{"formula": "TaBiSr₂O₆", "sg": "Pmm2, no. 25", "xc": "rev-vdW-DF2", "volume [Å³/atom]": 17}
{"formula": "CsLuC2O6", "sg": "C2/c", "case": "-1% uniaxial strain along [100]", "xc": "DFT (PBE)", "electron effective mass [m₀]": 1.01}
{"formula": "rock-salt zirconium nitride", "sg": "Fm3̄m, no. 225", "case": "P = 6 GPa", "xc": "TPSS", "electronic DOS in a window of about ±0.2 eV centered on the Fermi energy [states/eV per atom]": 0.327, "mean Fermi velocity ⟨v_F⟩ [10⁵ m/s]": 10.33}
{"formula": "ordered In₀.₈Ga₀.₂Bi", "sg": "R3m, no. 160", "case": "under biaxial strain of +0.75% in the (0001) plane", "xc": "PBE+D4", "remark": "doubtful", "electronic DOS in a window of about ±0.2 eV centered on the Fermi energy [states/eV per atom]": 0.138}